Formula & Space group & Case & Method & Remark & Result \\
\hline
an extra Mo atom in amorphous SiBCN with 8% H & - & charge 0, mean over cells' lowest sites & DD-PBE0 on r²SCAN geometries & not checked against measurements; the glass is a bond-switching model; the guest binds to a flaw of the glass in some cells; the glass settled further in some cells & solution energy (against a free Mo atom) -4.64 eV \\
Si(100)(2×1) saturated with one NH2/H pair per dimer (all NH2 on one side of the row) & - & reaction Si-H* + SiMe3(NMe2) → Si-NMe2* + SiHMe3 (SiMe3(NMe2) = (dimethylamino)trimethylsilane), cell footprint 1.18 nm² & HSE06-D3(BJ)//r²SCAN+rVV10 & r2SCAN+rVV10 missed its lab check on barriers; a higher saddle may lie on the way; an unconfirmed saddle & activation barrier (from the adsorbed state) 1.45 eV; transition-state energy (relative to the separated reactants) 0.84 eV \\
AlH2(N(CH3)2)* → AlH(N(CH3)2)* + H* on Al-terminated Al3Ta(110) & - & - & RPBE//rev-vdW-DF2 & this method puts whole depositions too far uphill & reaction energy (each species adsorbed separately) 0.62 eV \\
cubic copper (Cu) & Fm-3m & interstitial B paired with W substituting for Cu, supercell of 108 sites, pair distance 4.12 Å, 1 shared host neighbour, B with 6 neighbouring Cu & DFT-r2SCAN & not checked against measurements; the lone B has another site of nearly the same energy & binding energy (positive if they attract) 0.011 eV \\
bare Ru(0001) & - & ordered monolayer of the sulfonic acid C18H38O3S (R-SO3H → RSO3* + ½ H2, R = octadecyl), 3.97 molecules per nm², 1 per cell & BEEF-vdW on rev-vdW-DF2 geometries & this kind of calculation missed its lab check; such changes were mostly too negative & change in work function on coating -2.68 eV \\
tetragonal P42/nmc ZrO2 co-doped with Sc on 3.12% of cation sites and Cl on 1.56% of anion sites & - & zero stress, one Zr31ScO63Cl special quasirandom structure (SQS) & DFT (LDA) & not checked against measurements & mean optical permittivity 5.56 \\
oxygen-deficient Al-doped rutile TiO2 (2 Ti-site Al and 1 O vacancy in 16 f.u.) & - & single quasirandom supercell with Cm symmetry at zero stress, a ≤ b along the ideal rutile axes & DFT (LDA) & not checked against measurements & lattice constant a 4.528 Å; lattice constant b 4.528 Å; lattice constant c 2.920 Å; volume per formula unit 29.92 Å³; largest deviation of a cell angle from 90° 0.9 degrees \\
an O vacancy near the interface of HfO2/SiO2 on Si(001) & - & 4.5 Å into the amorphous HfO2 from interface 2, the first interface of SiO2 with HfO2, total charge 0, reaction: the O vacancy + H2 → 2 H on its cations & HISS + transition-state theory with a kT/h prefactor & one path at one site in one model; not checked against measurements & log10 of the zero-point-corrected forward rate per second (at 125 °C) 9.1; log10 of the zero-point-corrected forward rate per second (at 400 °C) 10.9; log10 of the zero-point-corrected reverse rate per second (at 125 °C) -13.9; log10 of the zero-point-corrected reverse rate per second (at 400 °C) -2.7 \\
gaseous NCl & - & name: nitrogen monochloride & CCSD(T)//ωB97X-D3(BJ) & not checked against measurements; the ion is at best metastable & adiabatic electron affinity 0.66 eV; anion vertical detachment energy 0.80 eV \\
amorphous Si3N4 with 4.3 NH2 and 4.3 NH per nm² & - & etch step (*N)3Si(NH2) + HF(g) + H2O(g) → (*N)2SiF(NH2) + *NH + H2O(g) (HF breaking the Si-N back bond, with H2O as the proton's relay), at the Si that starts bonded to N at 1.73, N at 1.73, N at 1.79 and N at 1.79 Å, whose 1.79 Å bond breaks, 1.16 nm² cell & RPBE//r²SCAN+rVV10 & not checked against measurements; its edge-sharing tetrahedra may be unusually reactive; one patch of a glass that a learned potential made; one site of one small amorphous model; the surface is metastable, as it has a lower form & reaction energy (from the separated reactants to the separated products) 0.12 eV; reaction energy (from the separated reactants to the adsorbed products, before desorption) 0.00 eV \\
AsH3 on the bare platinum (111) surface & - & molecular adsorbate, areal density 0.94 nm⁻² & rev-vdW-DF2 & the same calculation in r2SCAN+rVV10 missed its lab check; at best metastable, as a reacted form is lower in r2SCAN+rVV10 & adsorption energy (negative if bound) -1.33 eV \\
a-InGaZnO4 model prepared by cooling at 3 K/ps & - & Ga atom (bonded to 4 O; 2.50 Å from the defect) at interstitial H (charge -1; as a hydroxyl; nearest metals Ga at 2.4 Å, Ga at 2.5 Å, Zn at 2.5 Å, Ga at 2.6 Å and In at 2.7 Å) & HSE06 on r²SCAN geometries & such values missed their lab check; a learned potential made the glass; metals trap two of the electrons, and in HSE06 such forms are almost never as stable as charge +1; includes a lasting rearrangement of the glass & quadrupole coupling C_Q of ⁷¹Ga -8.4 MHz \\
a-HfO2 slab with 6.7 surface OH per nm² & - & reaction [C2H5O]* + MoCl5 → Cl* + [C2H5O]MoCl4 at a full inhibitor layer of ethanol (bound by EtOH + OH* → C2H5O* + H2O; 5.9 per nm²), less one molecule per cell,, cell footprint 1.19 nm² & rev-vdW-DF2//r²SCAN+rVV10 & not checked against measurements; a structure isn't fully relaxed; from a constrained structure, not a true saddle; one patch of a glass that a learned potential made; the top may be a constrained point on the way into the layer & transition-state energy (relative to the separated reactants) 0.00 eV \\
amorphous hydrogenated silicon with 10 at.% hydrogen content (simulated as H12Si108) & - & reaction Si-H + H2 → Si-H + H2 of one molecule with one Si-H bond, at one representative 1.5 Å bond, attacked Si with bond lengths Si–H 1.50 Å and Si–Si 2.38, 2.39 and 2.41 Å, leaving H bonded to 1 Si & transition-state theory on r²SCAN+rVV10 & not checked against measurements; a learned potential made the glass; other bonds change too; no tunnelling or back reaction & log10 of the prefactor in s⁻¹ (including the zero-point term, 25 °C) 13.0; log10 of the rate constant in s⁻¹ (once the molecule is beside the bond, 400 °C) -5.1; log10 of the prefactor in s⁻¹ (including the zero-point term, 400 °C) 12.3; log10 of the rate constant in s⁻¹ (once the molecule is beside the bond, 900 °C) 2.0; log10 of the prefactor in s⁻¹ (including the zero-point term, 900 °C) 12.0 \\
In-substituted wurtzite ZnO (cation-site fraction 12.5%) with compensating cation vacancies (cation-site fraction 6.25%) & - & zero stress, one Zn39In6O48 special quasirandom structure (SQS) & DFT (LDA) & the same calculation in r2SCAN+rVV10 missed its lab check; the gap is narrow, which makes responses unsure & optical permittivity perpendicular to c 5.28; optical permittivity along c 5.24 \\
clean W(110) surface & - & reaction Hf(NMe2)4 → Hf(NMe2)3* + NMe2* (Hf(NMe2)4 = tetrakis(dimethylamido)hafnium) at a full inhibitor layer of iodoethane (bound by EtI → C2H4* + I* + ½ H2; 2.7 per nm²), 10 Pa gas pressure, 1.48 nm² cell & transition-state theory on r²SCAN+rVV10 & not checked against measurements; from a constrained structure, not a true saddle; the inhibitors move aside, over an unknown barrier; the product can fall back, so it assumes a further step that takes 1 s; the top may be a constrained point on the way into the layer; with estimated vibrations & log10 of the net rate per site in s⁻¹, ignoring competing reactions (150 °C) -11.5; log10 of the net rate per site in s⁻¹, ignoring competing reactions (250 °C) -13.1; log10 of the net rate per site in s⁻¹, ignoring competing reactions (350 °C) -14.2 \\
the gas-phase dissociation SeHMe⁺ → SeMe⁺ + H & - & - & ωB97M-V//ωB97X-D3(BJ) & not checked against measurements & dissociation energy at 0 K 3.08 eV \\
In-Ga-Zn oxide (amorphous, 1:1:4 metal atomic ratio) & - & Zn atom (bonded to 4 O; 3.60 Å from the defect) at an O vacancy holding one H (charge -1; as H on metal; the missing O was bonded to 4 Zn; nearest metals Zn at 1.1 Å, Zn at 1.6 Å, Zn at 2.2 Å, Zn at 3.2 Å and Zn at 3.3 Å) & HSE06 on r²SCAN geometries & such values missed their lab check; a learned potential made the glass; metals trap two of the electrons, and in HSE06 such forms are almost never as stable as charge +1; includes a lasting rearrangement of the glass; the sign means little, as η is near 1 & quadrupole coupling C_Q of ⁶⁷Zn 28.2 MHz \\
Al0.25Ga0.75N grown pseudomorphically on GaN(0001) & - & Ga atom (bonded to 4 N at 1.95 to 1.97 Å; 3.4 Å from the defect's centre; 6.1 Å into the Al0.25Ga0.75N from the interface at the N face (000-1) of GaN) at interstitial H (charge +1; 4.9 Å into the Al0.25Ga0.75N from the interface at the N face (000-1) of GaN) in a stack & PBEsol ΔSCF on HSE06 geometries & atoms' shifts narrowly missed their lab check; one small model of the interface; the alloy is an ordered stand-in & core-level Ga 2p binding-energy shift (relative to the same atom without the defect) 0.33 eV; initial-state part of the Ga 2p shift (relative to the same atom without the defect) 0.33 eV; final-state (screening) part of the Ga 2p shift (relative to the same atom without the defect) 0.00 eV \\
otherwise H-terminated Si0.75Ge0.25(001)-(2×1) & - & reaction SiH2Cl2(g) → SiH2Cl* + Cl* (dissociative adsorption) at the two atoms of one dimer (bare Si and bare Si), cell cross-section 2.41 nm² parallel to the surface & transition-state theory on r²SCAN+rVV10 & this method missed its lab check on barriers; one random arrangement of the alloy & log10 of the rate of crossing the barrier in s⁻¹ (from the gas at 1 Torr, per free site, 400 °C) 3.0; log10 of the rate of crossing the barrier in s⁻¹ (from the gas at 1 Torr, per free site, 600 °C) 2.7; log10 of the rate of crossing the barrier in s⁻¹ (from the gas at 1 Torr, per free site, 800 °C) 2.5; log10 of the rate of crossing the barrier in s⁻¹ (from the gas at 1 Torr, per free site, 1000 °C) 2.4; log10 of the rate constant of crossing the barrier in s⁻¹ (from the adsorbed state, 400 °C) 11.4; log10 of the rate constant of crossing the barrier in s⁻¹ (from the adsorbed state, 600 °C) 11.5 \\
charge-compensated Gd/Ge co-doped polar orthorhombic Hf0.5Zr0.5O2 (Pca2_1) with Gd on 6.25% and Ge on 3.12% of cation sites and vacancies on 1.56% of O sites & - & fully relaxed, one Zr15Hf14Gd2GeO63 SQS, uniform shift-across (SA) switching path through Pbcm, O passing through the cation planes & DFT (LDA) & the same calculation in r2SCAN+rVV10 missed its lab check; real films switch at far lower fields & intrinsic coercive field from the path's steepest slope (forward) 20.1 MV/cm; intrinsic coercive field from the path's steepest slope (backward) 18.6 MV/cm \\
free pair of neutral nitrogen and indium atoms & - & energies in the center-of-mass system, classical scattering by the repulsive branch of the lowest state identified & scalar-relativistic ωB97M-V & not checked against measurements & momentum-transfer cross section (at 100 eV) 2.79 Å²; momentum-transfer cross section (at 300 eV) 1.63 Å²; momentum-transfer cross section (at 1000 eV) 0.812 Å²; momentum-transfer cross section (at 3000 eV) 0.363 Å² \\
zero-bias (short-circuit) FE-ZrO2(001) (Pca2_1) capacitor with two VO2-terminated SrVO3(001) contacts & - & 8 cation planes thick, cubic perovskite SrVO3 strained to fit the film, abrupt single-domain model, polarization counted from cubic fluorite, at the interface that the polarization points toward & r²SCAN+rVV10 & not checked against measurements; the electrode is strained by up to 6.3%; an electrode reconstructed & distance from the film's outermost cations to the electrode's first plane 1.87 Å; buckling of the electrode's first plane 0.57 Å; Bader charge of the nearer half of the electrode -3.14 e/nm²; mean Bader charge of the film's outermost O -1.29 e; greatest height of the film's O beyond its outermost cations 0.06 Å \\
hydroxylated rutile SnO2(110), with 4.7 terminal OH and 4.7 bridging OH per nm², after replacing 9.3 OH per nm² by F & - & reaction OH(surface) + HF(g) → F(surface) + H2O(g), simulation cell with a 1.29 nm² cross-section parallel to the surface & HSE06//r²SCAN+rVV10 & not checked against measurements; sensitive to the slab's thickness & mean reaction energy (from zero up to this coverage) -0.03 eV; mean reaction energy (from 7.0 per nm² up to this coverage) 0.23 eV \\
N interstitial in an electrode/dielectric/electrode stack of (010)-oriented monoclinic HfO2 between TiN(001) & - & 2.1 Å from the outermost atomic plane of the electrode at interface 1, 9.4×10¹³ cm⁻² & LAK & one site in one model; the defect moves or rebonds away from this site; includes a wider rearrangement of the stack; only its sign was checked against measurements & shift of the electron barrier (positive if the effective work function rises) 0.55 eV \\
the aqueous equilibrium [Ni(H2O)6]²⁺ + C6H5O7³⁻ ⇌ [Ni(C6H5O7)(H2O)3]⁻ + 3 H2O & - & ligand, in any protonation state: citrate & r²SCAN-D4/SMD//B3LYP-D4 with no outer waters & the same calculation in ωB97M-V/SMD missed its lab check; the method's mean absolute error on like measurements is 8.8 log units & log10 of the binding constant at 25 °C 23.3 \\
bare TiN(100) & - & reaction HexSH → SH* + C6H13* (HexSH = hexanethiol), 1.16 nm² cell & r²SCAN+rVV10 & this method missed its lab check on barriers; crowded by its periodic images & activation barrier (from the adsorbed state) 0.96 eV; transition-state energy (relative to the separated reactants) -0.35 eV \\
GaN(10-10) with each topmost Ga capped by one OH and each topmost N by one H & - & etch step *Ga + *OH + HF(g) + H2O(g) → *Ga-F + H2O(g) + H2O(g) (HF turning OH into H2O, with H2O as the proton's relay), computational cell spanning 0.99 nm² in the surface plane & r²SCAN+rVV10 & - & Ga-F distance in the product between the atoms that were meant to bond 3.42 Å \\
erbium-doped tetragonal HfO2 (space group P42/nmc) with Er on 6.25% of its cation sites and compensating vacancies on 1.56% of its O sites & - & film constrained in plane to the (111) net of the polar phase, biaxially strained by +2%, own lowest-energy orientation, alloy modeled by one Hf30Er2O63 SQS & r²SCAN+rVV10 & not checked against measurements; the tetragonal cell is distorted, and is tetragonal only on average; 4f levels left out & computed band gap (counting any defect levels) 4.80 eV \\
GeCl + HCl abstraction channel of the gas-phase H + GeCl2 reaction & - & - & PBE0-D3(BJ)//ωB97X-D3(BJ) & - & reaction enthalpy at 298 K -17.2 kJ/mol \\
Rh(cyclo[C(CHCH3)CHCHCHCH])(chd) adsorbed on Rh(211) & - & chd: 1,3-cyclohexadiene & optB88-vdW//rev-vdW-DF2 & the same calculation in rev-vdW-DF2 missed its lab check; some starts fell apart, so it may be short-lived & formation energy (against Rh(s), CH4(g) and H2(g)) 9.33 eV \\
acac adsorbed on Al-terminated θ-CuAl2(001) precovered with 10.9 O per nm² & - & 1.46 nm² cell, acac: acetylacetonate & RPBE//rev-vdW-DF2 & the same calculation in rev-vdW-DF2 missed its lab check on clean surfaces; the surface itself rearranges; the layer has a lower arrangement that the search missed; may include a further rebuilding of the surface & formation energy (against CH4(g), H2O(g) and H2(g)) 4.34 eV; change in adsorption energy from the clean surface (positive if weaker) -0.33 eV \\